With PBE0-D3(BJ)//ωB97X-D3(BJ), we obtain for the reactant-side complex (gas-phase ligand exchange, In(C<sub>2</sub>H<sub>5</sub>)(CH<sub>3</sub>)<sub>2</sub> + Zn(C<sub>2</sub>H<sub>5</sub>)<sub>2</sub> → In(C<sub>2</sub>H<sub>5</sub>)<sub>2</sub>(CH<sub>3</sub>) + Zn(C<sub>2</sub>H<sub>5</sub>)(CH<sub>3</sub>)) (S = 0) (remark: not checked against measurements) an enthalpy at 298 K relative to the separated reactants of -26.6 kJ/mol.

With r2SCAN with semicore states, we obtain for an O atom (bonded to 3 In and 1 Zn at 1.97 to 2.37 Å) in amorphous In-Zn oxide (In:Zn = 2:1) (defect-free, quenched sample 7) (remark: such values missed their lab check; a learned potential made the glass) a quadrupole coupling C_Q of ¹⁷O of -3.65 MHz.

With LAK with a full core hole on r2SCAN geometries, we obtain for an O atom (neighbours Ga at 1.85 Å (which has 4 O), Zn at 1.99 Å (4 O), In at 2.12 Å (6 O), In at 2.33 Å (5 O)) in a-InGaZnO (In:Ga:Zn = 2:1:1) (melt-quench model no. 5, without defects, 1 eV smearing, energy calibration from the experimental ZnO peak position) (remark: such values missed their lab check; a learned potential made the glass) an onset of the O K-edge absorption (where the cross-section reaches 0.25 Mb) of 532.56 eV, a centroid of the O K-edge absorption (over 528 to 548 eV) of 538.67 eV, a peak energy of the O K-edge absorption (1st of 2 peaks) of 534.3 eV and a peak energy of the O K-edge absorption (2nd of 2 peaks) of 538.2 eV.

With optB88-vdW//rev-vdW-DF2, we obtain for AlCl3 on Al/Sc-terminated Al3Sc(111) with preadsorbed Cp (3.0 nm⁻²) (2.03 nm² surface supercell) (remark: the same calculation in rev-vdW-DF2 missed its lab check on clean surfaces; the surface itself rearranges; may include a further rebuilding of the surface; the clean surface's cell may differ in width) a change in adsorption energy from the clean surface (positive if weaker) of 0.26 eV.

Calculations on an O atom (neighbours Ga at 1.83 Å (which has 4 O), Zn at 1.95 Å (4 O), Zn at 2.04 Å (4 O), Zn at 2.10 Å (5 O)) in gallium zinc oxide (amorphous, 1 Ga per 5 Zn) (melt-quench model no. 2, without defects, 1 eV smearing, energy calibration from the experimental ZnO peak position) with r2SCAN with half a core hole (remark: not checked against measurements; a learned potential made the glass) yield a peak cross-section of the O K-edge absorption (1st of 5 peaks) of 0.99 Mb, a peak cross-section of the O K-edge absorption (2nd of 5 peaks) of 1.16 Mb, a peak cross-section of the O K-edge absorption (3rd of 5 peaks) of 1.07 Mb, a peak cross-section of the O K-edge absorption (4th of 5 peaks) of 0.75 Mb and a peak cross-section of the O K-edge absorption (5th of 5 peaks) of 0.52 Mb.

Calculations on an N atom (in C4H12HfN2; bonded to 2 C and Hf, and to Ti of the surface) of the adsorbed product of the step Hf(NMe2)3* → Hf(NMe2)2* + NMe2* (earlier: Hf(NMe2)4 dissociates at its bond to NMe2) on bare (101) surface of anatase TiO<sub>2</sub> (adsorbed at an areal density of 0.86/nm²) with r2SCAN ΔSCF on r2SCAN+rVV10 geometries (remark: not checked against measurements; the product may have lower forms) yield a core-level N 1s binding-energy shift (relative to N bonded to 2 C and Hf in gaseous Hf(NMe2)4) of 0.36 eV, an initial-state part of the N 1s shift (relative to N bonded to 2 C and Hf in gaseous Hf(NMe2)4) of 1.77 eV and a final-state (screening) part of the N 1s shift (relative to N bonded to 2 C and Hf in gaseous Hf(NMe2)4) of -1.41 eV.

With binary-encounter-Bethe (BEB) theory on G0W0 levels//ωB97X-D3(BJ), we obtain for gaseous Mg(NH2)(NEt2) (name: amido(diethylamido)magnesium) (remark: not checked against measurements) an electron energy at the peak of the ionization cross section of 70 eV.

Calculations on F<sub>i</sub> migration in MoP (#187) with RPBE on rescaled r2SCAN geometries (remark: not checked against measurements) yield a migration barrier for diffusion in three dimensions (without zero-point energy) of 2.19 eV and a migration barrier for diffusion in three dimensions (with zero-point energy from r2SCAN) of 2.16 eV.